Computed values

According to PBEsol on r²SCAN geometries, magnesium diffusing by the vacancy mechanism in Ru2Al3 in I4/mmm, no. 139 (on Ru's site, paired with a vacancy of Ru) (remark: not checked against measurements) has a binding energy of the solute–vacancy pair (positive values mean binding) of 0.37 eV.
At the optB86b-vdW on r²SCAN geometries level, antimony diffusing by the vacancy mechanism in Ni2Al3 in P-3m1, no. 164 (on Al's site, paired with a vacancy of Al) (remark: not checked against measurements; the host rearranges differently round the pair and the lone vacancy; in the lowest pair an atom of Ni has filled the Al vacancy and left its own site empty) shows a binding energy of the solute–vacancy pair (positive values mean binding) of 0.84 eV.
According to optB86b-vdW on r²SCAN geometries, cobalt diffusing by the vacancy mechanism in IrSi in Pnma, no. 62 (on Ir's site, paired with a vacancy of Ir, axes b < a < c) (remark: not checked against measurements) has a binding energy of the solute–vacancy pair (positive values mean binding) of 0.04 eV.
According to optB86b-vdW on r²SCAN geometries, yttrium diffusing by the vacancy mechanism in NbN in P-6m2, no. 187 (on Nb's site, paired with a vacancy of Nb) (remark: not checked against measurements) has a binding energy of the solute–vacancy pair (positive values mean binding) of 0.70 eV.
At the PBEsol on r²SCAN geometries level, zinc diffusing by the vacancy mechanism in IrAl in Pm-3m, no. 221 (on Al's site, paired with a vacancy of Al) (remark: not checked against measurements) shows a binding energy of the solute–vacancy pair (positive values mean binding) of -0.11 eV.
At the PBEsol on r²SCAN geometries level, silicon diffusing by the vacancy mechanism in HfC in Fm-3m, no. 225 (on Hf's site, paired with a vacancy of Hf) (remark: not checked against measurements) shows a binding energy of the solute–vacancy pair (positive values mean binding) of 1.89 eV.
At the optB86b-vdW on r²SCAN geometries level, vanadium diffusing by the vacancy mechanism in HfN in Fm-3m, no. 225 (on Hf's site, paired with a vacancy of Hf) (remark: not checked against measurements) shows a binding energy of the solute–vacancy pair (positive values mean binding) of 0.11 eV.
According to RPBE on r²SCAN geometries, Pd migration by the vacancy mechanism in MoSi2 in I4/mmm (on Si's site, paired with a vacancy of Si) (remark: not checked against measurements; may not be converged with the cell's size) has a binding energy of the solute–vacancy pair (positive values mean binding) of 0.09 eV.